Simulation summary

[r2SCAN+rVV10] Cr2O8Pt (C2/m, No. 12): net magnetization = 0.00 Bohr magnetons per atom
[DD-r2SCANH with spin-orbit coupling] Cs2Sn2Se5 (C2/c): calculated band gap = 2.06 eV